DFT results

We ran DFT (r2SCAN) on TaSbO5 (space group Pm, #6) and found that its harmonic mean of the directional hole effective masses is 2.081 m_0.
We ran PET-OMat-S (machine-learned potential) on ScTaPd6 (space group P4/mmm) (+3% uniaxial strain along [110]) and found that its ΔE vs. the undeformed cell is 8.666 meV/atom and its longitudinal stress in uniaxial tension (+) or compression (−) is 5.471 GPa.
We ran EAM (force field) on CuCoTi2 (space group P4/mmm, #123) (-2% uniaxial strain along [100]) and found that its ΔE vs. the undeformed cell is 0.627 meV/atom and its longitudinal stress in uniaxial tension (+) or compression (−) is -0.612 GPa.
When AlGa3InP5 (space group R3m, #160) (+1.5% biaxial strain in the (0001) plane) is calculated with DFT-PBEsol, the frequency of the lowest Γ-point optical mode (negative values denote imaginary frequencies) is 47.31 cm^-1.
When Ni7PtGe7Si (space group Cm, #8) is calculated with MACE-MPA-0 (machine-learned potential), the volume per atom is 13.9 Å³ per atom.
When TiSiO4 (space group Cmmm, #65) is calculated with PBEsol+U, the harmonic mean of the directional hole effective masses is 1.740 m_0.
We ran revTPSS on rhombohedral double perovskite TaBiBa2O6 (-1% biaxial strain in the (0001) plane) and found that its ΔE vs. the undeformed cell is 2.379 meV/atom and its ⟨σ∥⟩ (tension positive) is -2.234 GPa.
When Ca2GeO4 (space group P-3m1, #164) is calculated with DFT-PBEsol, the energy relative to the P21/c phase is 143.2 meV/atom.
We ran DFT (LDA) on PdBr2 (space group R-3m, #166) and found that its electronic density of states near the Fermi level (within about 0.2 eV) is 1.354 states/eV per atom and its mean Fermi velocity ⟨vF⟩ is 2.814 10⁵ m/s.
We ran DFT-PBEsol on Cu2Ni2Ru (space group I4/mmm, #139) and found that its volume per atom is 11.4 Å³ per atom.
We ran r2SCAN+D3(BJ) on W3NbS4Se4 (space group Pm, #6) (-1.5% uniaxial strain along [010]) and found that its volume per atom is 19.4 Å³ per atom.
When Co3NiSiPb (space group P3m1, #156) (-1.5% uniaxial strain along [0001]) is calculated with r2SCAN+rVV10, the electronic density of states near the Fermi level (within about 0.2 eV) is 0.692 states/eV per atom, the electron spin polarization in an energy window around EF is -54.80 % and the largest single-site spin moment (m_max) is 1.360 μ_B.
We ran MACE-MPA-0+D3(BJ) (machine-learned potential) on TiHfSrBaO6 (space group P4/mmm, #123) and found that its ΔHf is -3.47 eV per atom.
When In2GaPAs2 (space group Imm2) is calculated with DFT-PBEsol (remark: doubtful: it includes the strain energy of another functional's geometry), the ΔHf is -0.22 eV per atom.
When Sn4Ge2SeTe5 (space group P3m1, #156) is calculated with DFT-PBE (remark: doubtful), the electron effective mass m* is 0.38 m_0.
When a 2D slab of SnTiS2Se2 is calculated with DFT (r2SCAN), the vacuum work function is 6.16 eV.
When SnCu3 (space group P63/mmc, #194) (at 3 GPa) is calculated with PET-OMat-S (machine-learned potential), the enthalpy difference with respect to the Pmmn structure is -1.210 meV/atom.
When Mo3TaN4 (space group P2/m, #10) (+2.25% uniaxial strain along [001]) is calculated with DFT (r2SCAN), the unit cell dimension a is 4.922 Å, the b is 2.868 Å, the unit-cell parameter c is 5.848 Å, the theoretical density is 10.56 g cm⁻³, the mean NN distance is 2.198 Å and the shortest Ta–neighbor distance in the first coordination shell is 2.201 Å.
We ran Stillinger-Weber (force field) on ZnCdSSe (space group P3m1, #156) and found that its volume per atom is 23.8 Å³ per atom.
When Al4C2Ge (space group R3m, #160) is calculated with DFT-PBE, the volume per atom is 14.6 Å³ per atom.
We ran B3LYP on SnTiHf2O8 (space group Immm, #71) and found that its theoretical Eg^dir is 3.812 eV.
We ran DFT-PBEsol on SnTi2SiO8 (space group Pmmm, #47) (at 8 GPa) and found that its harmonic mean of the directional hole effective masses is 1.777 m_0.
We ran PET-OMAD-S+D3(BJ) (machine-learned potential) on AlGaN2 (space group P3m1, #156) (P3m1 order with 50% unlike pairs) and found that its volume per atom is 10.7 Å³ per atom.
When spinel In2CdSe4 (+1.6% uniaxial strain along [111]) is calculated with DFT-PBE, the volume per atom is 27.9 Å³ per atom.